AK13 gives monoclinic ordered Cd<sub>0.5</sub>Zn<sub>0.5</sub>S<sub>0.25</sub>Te<sub>0.5</sub>Se<sub>0.25</sub> [Pm, no. 6] a m$_e$* of 0.22 m0.

mBJ gives BeP$_4$Si$_2$Zn [I-4, #82] (remark: doubtful) a m$_e$* of 0.42 m0.

HSE06 predicts that AsMgSbSn [R3m, #160] has a m$_e$* of 0.06 m0.

LAK gives Al$_4$AsSb$_3$ [Amm2, #38] a m$_e$* of 0.18 m0.

PBEsol gives InLiPdTi [F-43m, #216] a m$_e$* of 1.77 m0.

rev-vdW-DF2 gives Br$_4$InK$_2$Na [P2/m, #10] a m$_e$* of 0.57 m0.

r²SCAN predicts that ClLaO$_4$Sb$_2$ [P4/mmm, #123] has a m$_e$* of 0.30 m0.

MS-PBEl predicts that RbHgBiBr6 [P312] has a m$_e$* of 1.14 m0.

r²SCAN gives Cd5ZnSe4Te2 [Cm] a m$_e$* of 0.10 m0.

PBEsol gives CsGeP [P3m1, #156] (remark: doubtful: the gap is so narrow that the bands may be inverted) a m$_e$* of 0.28 m0.

LDA predicts that MgCd4S5 [I-4m2] has a m$_e$* of 0.13 m0.

optB88-vdW gives BiAlSb2S6 [R3m] (remark: doubtful) a m$_e$* of 0.25 m0.

r²SCAN predicts that Br$_6$IrK$_2$Li [P-3m1, #164] has a m$_e$* of 0.96 m0.

PBEsol predicts that Br$_5$Rb$_4$Tl [I4, #79] has a m$_e$* of 0.58 m0.

r²SCAN+D3(BJ)-ATM predicts that Ga$_3$Ge$_3$S$_2$Sb$_3$Se [P31m, #157] has a m$_e$* of 0.23 m0.

HSE06 predicts that SnZnS2 [R3m] has a m$_e$* of 0.49 m0.